Calculated properties

gaseous SiF3(hfac)⁻, doublet, anion of: trifluoro(hexafluoroacetylacetonato)silane | ωB97X-D3(BJ) | Hirshfeld spin population on the hexafluoroacetylacetonato ligand: 0.98